Computed values

MgMoF₅ (space group #15) by r²SCAN (remark: not the ground state) -> cell parameter a 8.612 Å, cell length b 6.394 Å, lattice parameter c 7.506 Å
BaSr₃Pd (space group #221) by r²SCAN -> cell parameter a 6.154 Å